First-principles data

When the reaction MoHCp(CO)3* → MoH(cyclo[CCHCHCHCH])(CO)3* + H* on Mo(110) precovered with 9.1 CO per nm² (1.75 nm² cell) is calculated with r2SCAN+rVV10//rev-vdW-DF2 (remark: the same calculation in rev-vdW-DF2 missed its lab check on clean surfaces' barriers; the barrier may be too high, as the path starts above the reactants' lowest state; a lower path, on which other bonds change too, may exist; it binds differently on the clean surface), the TS energy shift, covered minus clean surface, gas-referenced is 2.57 eV.